First-principles data

With r2SCAN, we obtain for the ordered W<sub>0.5</sub>Mo<sub>0.5</sub>N (11-20) surface in P3m1, #156 (8.7 Å slab) a D(E) averaged from about 0.2 eV below to about 0.2 eV above E<sub>F</sub> of 0.522 states/eV per atom. With PBE, we obtain for a (001)-cut slab of Fe (ca. 9 Å thick, outermost iron exchanged for cobalt) a D(E) averaged from about 0.2 eV below to about 0.2 eV above E<sub>F</sub> of 1.297 states/eV per atom, a DOS spin polarization near E<sub>F</sub> of -63.17 % and a highest spin magnetic moment among all atomic sites of 2.522 Bohr magnetons. With PBEsol, we obtain for the (10-11) surface of TiO in P-62m (7.1 Å film) a D(E) averaged from about 0.2 eV below to about 0.2 eV above E<sub>F</sub> of 0.545 states/eV per atom. Calculations on the (100) surface of RuO2 in P42/mnm (4.5 Å film) with PBEsol yield a D(E) averaged from about 0.2 eV below to about 0.2 eV above E<sub>F</sub> of 0.934 states/eV per atom. Calculations on the face-centered cubic Au (110) surface (17.2 Å slab) with LDA yield a D(E) averaged from about 0.2 eV below to about 0.2 eV above E<sub>F</sub> of 0.300 states/eV per atom. With PBEsol, we obtain for the LiBeIrCu (110) surface in F-43m, #216 (5.9 Å slab) a D(E) averaged from about 0.2 eV below to about 0.2 eV above E<sub>F</sub> of 0.423 states/eV per atom. Calculations on the Ba<sub>2</sub>CuO<sub>3</sub> (001) surface in Immm, #71 (6.5 Å slab) with r2SCAN (remark: doubtful) yield a D(E) averaged from about 0.2 eV below to about 0.2 eV above E<sub>F</sub> of 0.112 states/eV per atom. Calculations on GaBi in P4/nmm, #129 with SCAN (remark: doubtful) yield a D(E) averaged from about 0.2 eV below to about 0.2 eV above E<sub>F</sub> of 0.234 states/eV per atom. With LDA, we obtain for the Au<sub>3</sub>Zn (111) surface in Pm-3m, #221 (7.0 Å slab) (remark: doubtful: the k-mesh, or the interpolation on it, may be too coarse) a D(E) averaged from about 0.2 eV below to about 0.2 eV above E<sub>F</sub> of 0.264 states/eV per atom. With r2SCAN, we obtain for the ordered NbAs<sub>0.5</sub>P<sub>0.5</sub> (010) surface in Imm2, #44 (6.9 Å slab) a D(E) averaged from about 0.2 eV below to about 0.2 eV above E<sub>F</sub> of 0.525 states/eV per atom. With r2SCAN, we obtain for a (001)-cut slab of GaAl<sub>2</sub> (slab thickness ca. 9 Å, Miller indices {111} in the underlying cubic lattice, Sn substitution at the outermost Al positions) a D(E) averaged from about 0.2 eV below to about 0.2 eV above E<sub>F</sub> of 0.489 states/eV per atom. With LDA, we obtain for the VSiC<sub>2</sub> (11-20) surface in R3m, #160 (9.2 Å slab) a D(E) averaged from about 0.2 eV below to about 0.2 eV above E<sub>F</sub> of 0.463 states/eV per atom. With WC, we obtain for the (110) surface of Fe3Al in Fm-3m (8.1 Å film) a D(E) averaged from about 0.2 eV below to about 0.2 eV above E<sub>F</sub> of 0.999 states/eV per atom, a DOS spin polarization near E<sub>F</sub> of -45.81 % and a highest spin magnetic moment among all atomic sites of 2.494 Bohr magnetons. Calculations on the (10-10) surface of Au5CuSn6 in P-3m1 (3.7 Å film) with r2SCAN yield a D(E) averaged from about 0.2 eV below to about 0.2 eV above E<sub>F</sub> of 0.571 states/eV per atom. With AM05, we obtain for the (110) surface of TiNbRu2 in P4/mmm (4.3 Å film) (remark: doubtful) a D(E) averaged from about 0.2 eV below to about 0.2 eV above E<sub>F</sub> of 0.815 states/eV per atom. Calculations on MgNSe<sub>3</sub> in R-3, #148 with PBE+D3(BJ) yield a D(E) averaged from about 0.2 eV below to about 0.2 eV above E<sub>F</sub> of 0.167 states/eV per atom. Calculations on ε-Cu<sub>3</sub>Sn in Pmmn, #59 with PBE yield a D(E) averaged from about 0.2 eV below to about 0.2 eV above E<sub>F</sub> of 0.259 states/eV per atom. Calculations on a (110)-cut slab of CoNiAl<sub>2</sub> (slab thickness of about 10 Å) with PBE yield a D(E) averaged from about 0.2 eV below to about 0.2 eV above E<sub>F</sub> of 0.538 states/eV per atom, a DOS spin polarization near E<sub>F</sub> of 13.96 % and a highest spin magnetic moment among all atomic sites of 0.398 Bohr magnetons. With PBEsol, we obtain for the orthorhombic PtSi (001) surface in Pnma, #62 (9.0 Å slab) a D(E) averaged from about 0.2 eV below to about 0.2 eV above E<sub>F</sub> of 0.438 states/eV per atom. Calculations on 1T-PtSSe with r2SCAN (remark: doubtful) yield a D(E) averaged from about 0.2 eV below to about 0.2 eV above E<sub>F</sub> of 0.114 states/eV per atom. Calculations on the MoP (10-10) surface in P6<sub>3</sub>/mmc, #194 (11.1 Å slab) with revPBE yield a D(E) averaged from about 0.2 eV below to about 0.2 eV above E<sub>F</sub> of 0.507 states/eV per atom. With LDA, we obtain for the fcc Pd (110) surface (21.9 Å slab) a D(E) averaged from about 0.2 eV below to about 0.2 eV above E<sub>F</sub> of 2.161 states/eV per atom. With LDA, we obtain for the AuGa (100) surface in Pnma, #62 (6.2 Å slab) a D(E) averaged from about 0.2 eV below to about 0.2 eV above E<sub>F</sub> of 0.355 states/eV per atom. With r2SCAN, we obtain for the (0001) surface of hcp Cu in P63/mmc (4.1 Å film) a D(E) averaged from about 0.2 eV below to about 0.2 eV above E<sub>F</sub> of 0.338 states/eV per atom. Calculations on TiCd in P4/nmm, #129 with PBEsol yield a D(E) averaged from about 0.2 eV below to about 0.2 eV above E<sub>F</sub> of 0.574 states/eV per atom. Calculations on In<sub>3</sub>AsSb<sub>2</sub> in P3m1, #156 with revPBE (remark: doubtful) yield a D(E) averaged from about 0.2 eV below to about 0.2 eV above E<sub>F</sub> of 0.030 states/eV per atom. With LDA, we obtain for the ZrTi<sub>5</sub>N<sub>6</sub> (010) surface in C2/m, #12 (13.7 Å slab) a D(E) averaged from about 0.2 eV below to about 0.2 eV above E<sub>F</sub> of 0.426 states/eV per atom. With LDA, we obtain for the TaC (110) surface in F-43m, #216 (11.8 Å slab) a D(E) averaged from about 0.2 eV below to about 0.2 eV above E<sub>F</sub> of 0.402 states/eV per atom. Calculations on the Ca<sub>2</sub>Au<sub>2</sub>Pb (100) surface in P4/mbm, #127 (7.8 Å slab) with PBE (remark: doubtful) yield a D(E) averaged from about 0.2 eV below to about 0.2 eV above E<sub>F</sub> of 0.566 states/eV per atom. Calculations on the α-Ti (11-20) surface (7.3 Å slab) with PBEsol (remark: doubtful) yield a D(E) averaged from about 0.2 eV below to about 0.2 eV above E<sub>F</sub> of 1.139 states/eV per atom. Calculations on TiNbCN in P4/mmm, #123 with PBE yield a D(E) averaged from about 0.2 eV below to about 0.2 eV above E<sub>F</sub> of 0.391 states/eV per atom and an average Fermi velocity of 7.052 10⁵ m/s. With PBEsol, we obtain for the (10-10) surface of AuCu3Sn4 in P-3m1 (3.6 Å film) (remark: doubtful) a D(E) averaged from about 0.2 eV below to about 0.2 eV above E<sub>F</sub> of 0.445 states/eV per atom.